First-principles data

ordered LiGa0.5In0.5I3 (Fm-3m) by PET-OMat-S (machine-learned potential) -> volume 42.1 Å³/atom
ordered Ga0.5Al0.5P (P-4m2), under 1.5 GPa pressure by GFN1-xTB (tight binding) (remark: without LO-TO splitting) -> highest zone-center phonon frequency 386 cm-1
zinc-blende GaP (F-43m) by PBE+D3(BJ) -> mean electronic relative permittivity 10.40, long-wavelength refractive index (mean over directions) 3.225, birefringence (extraordinary less ordinary index) 0.000; vs experiment: electronic permittivity 9.11 (300 K), refractive index 3.37 (sphalerite)
ordered InTe0.5S0.5 (Ima2) by PBEsol -> formation energy -0.32 eV/atom
BiScBa2O6 (P4/mmm) by PBE -> volume 15.4 Å³/atom
Mo2C (Pbcn), under 7.5 GPa pressure by r²SCAN+SOC -> volume 12.1 Å³/atom
Nb3Sr2BaO9 (P4/mmm) by r²SCAN+rVV10 (remark: doubtful: it includes the strain energy of another functional's geometry) -> formation energy -3.21 eV/atom
SnSi4C7 (P-6) by LDA -> volume 13.3 Å³/atom